Simulation summary

Crystal & Symmetry & Case & Functional & Remark & Result \\
\hline
wurtzite AlN & - & Al antisite on the N site, charge +3, spin 1/2, about C1 symmetry, nucleus: N with 4 Al at 1.83 to 1.93 Å, 2.82 Å from the atom with the most spin & PBEsol on HSE06 geometries & this charge is never the stable one & ¹⁴N isotropic hyperfine coupling constant 15.9 MHz; nitrogen-14 anisotropic hyperfine parameter (A∥ − a)/2 2.59 MHz; quadrupolar coupling constant CQ for nitrogen-14 -0.27 MHz; net unpaired spin inside the atomic Voronoi polyhedron 0.059 electrons \\
wurtzite GaN & P6₃mc, #186 & vacancy-vacancy pair (v_N–v_Ga), charge +2, spin 1, about Cs symmetry, nucleus: N with 4 Ga at 1.94 to 1.95 Å, 3.0 Å from the atom with the most spin, mean of 2 alike & DD-PBE0 on HSE06 geometries & - & ¹⁴N isotropic hyperfine coupling constant 1.77 MHz; nitrogen-14 anisotropic hyperfine parameter (A∥ − a)/2 1.08 MHz; quadrupolar coupling constant CQ for nitrogen-14 -0.08 MHz; net unpaired spin inside the atomic Voronoi polyhedron 0.037 electrons \\
beta-Si₃N₄ & - & P-O pair (P_Si–O_N), charge +1, spin 1/2, on the N site with 3 Si at a mean 1.73 Å, about Cs symmetry, nucleus: N with 1 P at 1.66 Å and 2 Si at 1.78 to 1.79 Å, 1.66 Å from the atom with the most spin, mean of 2 alike & DD-PBE0 on HSE06 geometries & this charge is never the stable one & ¹⁴N isotropic hyperfine coupling constant 17.1 MHz; nitrogen-14 anisotropic hyperfine parameter (A∥ − a)/2 5.53 MHz; quadrupolar coupling constant CQ for nitrogen-14 -2.73 MHz; net unpaired spin inside the atomic Voronoi polyhedron 0.098 electrons \\
Si₂N₂O & Cmc2₁, #36 & vacancy-vacancy pair (v_Si–v_O), charge -1, spin 1/2, about C1 symmetry, nucleus: N with 2 Si at 1.63 Å, 3.05 Å from the atom with the most spin & DD-PBE0 on HSE06 geometries & - & ¹⁴N isotropic hyperfine coupling constant 9.84 MHz; nitrogen-14 anisotropic hyperfine parameter (A∥ − a)/2 1.70 MHz; net unpaired spin inside the atomic Voronoi polyhedron 0.032 electrons \\
h-BN & - & missing N atom, at the measured lattice, charge 0, spin 1/2, about Cs symmetry, nucleus: N with 3 B at 1.43 to 1.46 Å, 3.78 Å from the atom with the most spin, mean of 2 alike & DFT-HSE06 & - & ¹⁴N isotropic hyperfine coupling constant 3.34 MHz; nitrogen-14 anisotropic hyperfine parameter (A∥ − a)/2 0.84 MHz; quadrupolar coupling constant CQ for nitrogen-14 0.59 MHz; nuclear quadrupole coupling asymmetry η 0.56; net unpaired spin inside the atomic Voronoi polyhedron 0.012 electrons; net s-electron spin within the atom's projector augmented-wave sphere 0.001 electrons \\